{"formula": "C2Hf3N3Zr2", "sg": "#107", "case": "(110) surface plane, 9.1 Å thin film", "xc": "DFT-PBEsol", "D(E) averaged from about 0.2 eV below to about 0.2 eV above EF [states/eV per atom]": 0.206}
{"formula": "Al6Co5Ni", "sg": "#71", "xc": "DFT-PBEsol", "density [g/cm3]": 6.286, "average nearest-neighbor distance [Å]": 2.442, "lattice parameter a [Å]": 4.008, "unit cell dimension b [Å]": 5.648, "length of lattice vector c [Å]": 12.03, "mean Co–neighbor distance (8 nearest neighbors) [Å]": 2.449}
{"formula": "AlGaSSe", "sg": "#156", "xc": "DFT (LDA)", "bulk modulus K [GPa]": 33}
{"formula": "Fe3Ni7", "sg": "#12", "xc": "DFT (LDA)", "D(E) averaged from about 0.2 eV below to about 0.2 eV above EF [states/eV per atom]": 0.875, "spin polarization near the Fermi level [%]": -62.58, "largest local spin magnetic moment μ_spin [μB]": 2.835}